First-principles data

orthorhombic Ag₃FeF₇ (space group Cmmm) / PBEsol+DMFT / largest screened d-shell local moment in the paramagnetic phase 4.818 μ_B / maximum equal-time d-shell moment 4.835 μ_B
Ta2Cr2AlC3 (space group P63/mmc), +1% biaxial strain in the (0001) plane / PBEsol+DMFT / largest screened d-shell local moment in the paramagnetic phase 0.646 μ_B / maximum equal-time d-shell moment 2.037 μ_B / effective mass enhancement 1.608
trigonal Al₄Fe₃Mn₂ (space group P3̄m1) / PBEsol+DMFT / largest screened d-shell local moment in the paramagnetic phase 1.877 μ_B / maximum equal-time d-shell moment 2.521 μ_B / effective mass enhancement 3.424
orthorhombic NiPt₂Rh₃Fe₂ (space group Pmm2) / PBEsol+DMFT / largest screened d-shell local moment in the paramagnetic phase 2.426 μ_B / maximum equal-time d-shell moment 2.732 μ_B
trigonal MnCa₂I₆ (space group P3̄1m) / PBEsol+DMFT / largest screened d-shell local moment in the paramagnetic phase 4.872 μ_B / maximum equal-time d-shell moment 4.885 μ_B
tetragonal Ni₃Pt₄Co (space group I4/mmm) / PBEsol+DMFT / largest screened d-shell local moment in the paramagnetic phase 1.392 μ_B / maximum equal-time d-shell moment 1.841 μ_B / effective mass enhancement 2.040
rhombohedral Co₂SSe₂ (space group R3̄m), on the lattice of Mn2SSe2 / PBEsol+DMFT / largest screened d-shell local moment in the paramagnetic phase 0.199 μ_B / maximum equal-time d-shell moment 1.383 μ_B / effective mass enhancement 1.322
tetragonal VTl₂I₅Br (space group I4mm) / PBEsol+DMFT / largest screened d-shell local moment in the paramagnetic phase 1.349 μ_B / maximum equal-time d-shell moment 1.982 μ_B / effective mass enhancement 2.900
cubic AuMo₂Se₄ (space group Fd3̄m) / PBEsol+DMFT (remark: not the ground state) / largest screened d-shell local moment in the paramagnetic phase 2.144 μ_B / maximum equal-time d-shell moment 2.635 μ_B
orthorhombic VSTe (space group I2₁2₁2₁), on the lattice of SnSTe / PBEsol+DMFT / largest screened d-shell local moment in the paramagnetic phase 1.097 μ_B / maximum equal-time d-shell moment 2.026 μ_B / effective mass enhancement 2.206
tetragonal Co₄FeV₃ (space group I4/mmm) / PBEsol+DMFT / largest screened d-shell local moment in the paramagnetic phase 0.751 μ_B / maximum equal-time d-shell moment 1.922 μ_B / effective mass enhancement 1.590
tetragonal Ir₂MoHg (space group P4/mmm) / PBEsol+DMFT / largest screened d-shell local moment in the paramagnetic phase 0.084 μ_B / maximum equal-time d-shell moment 1.751 μ_B / effective mass enhancement 1.040
tetragonal Ni₂PdPt₂Fe₅ (space group P4/mmm) / PBEsol+DMFT / largest screened d-shell local moment in the paramagnetic phase 2.528 μ_B / maximum equal-time d-shell moment 2.757 μ_B
orthorhombic Ni₅Co₆Nb (space group Cmmm) / PBEsol+DMFT / largest screened d-shell local moment in the paramagnetic phase 0.923 μ_B / maximum equal-time d-shell moment 1.738 μ_B / effective mass enhancement 2.325
orthorhombic VGe₂ (vanadium digermanide) (space group Fddd) / PBEsol+DMFT / largest screened d-shell local moment in the paramagnetic phase 0.339 μ_B / maximum equal-time d-shell moment 1.919 μ_B / effective mass enhancement 1.312
La3IrNi2Pb3 (space group P-62m), -2.25% biaxial strain in the (0001) plane / PBEsol+DMFT / largest screened d-shell local moment in the paramagnetic phase 0.055 μ_B / maximum equal-time d-shell moment 1.000 μ_B / effective mass enhancement 1.105
orthorhombic Co₃FeGe (space group Cmcm), at 6 GPa / PBEsol+DMFT / largest screened d-shell local moment in the paramagnetic phase 2.477 μ_B / maximum equal-time d-shell moment 2.700 μ_B
tetragonal Au₂Co₅FeN₂ (space group I4/mmm) / PBEsol+DMFT / largest screened d-shell local moment in the paramagnetic phase 2.403 μ_B / maximum equal-time d-shell moment 2.682 μ_B
tetragonal TiN (titanium(III) nitride) (space group I4/mmm) / PBEsol+DMFT / largest screened d-shell local moment in the paramagnetic phase 0.076 μ_B / maximum equal-time d-shell moment 1.427 μ_B / effective mass enhancement 1.186
ZrIrCo4 (space group F-43m), +1% uniaxial strain along [001] / PBEsol+DMFT / largest screened d-shell local moment in the paramagnetic phase 0.669 μ_B / maximum equal-time d-shell moment 1.561 μ_B / effective mass enhancement 1.911
orthorhombic AlNb₄ (space group Fmmm) / PBEsol+DMFT / largest screened d-shell local moment in the paramagnetic phase 0.090 μ_B / maximum equal-time d-shell moment 1.737 μ_B / effective mass enhancement 1.108
cubic GaPtIrFe (space group F4̄3m), on the lattice of FeIrNiGa / PBEsol+DMFT / largest screened d-shell local moment in the paramagnetic phase 2.725 μ_B / maximum equal-time d-shell moment 2.879 μ_B
orthorhombic Pd₃Cu₅Ni (space group Imm2) / PBEsol+DMFT / largest screened d-shell local moment in the paramagnetic phase 0.541 μ_B / maximum equal-time d-shell moment 1.015 μ_B / effective mass enhancement 1.810
tetragonal Co₄TaGe₆ (space group I4̄2m) / PBEsol+DMFT / largest screened d-shell local moment in the paramagnetic phase 0.108 μ_B / maximum equal-time d-shell moment 1.345 μ_B / effective mass enhancement 1.183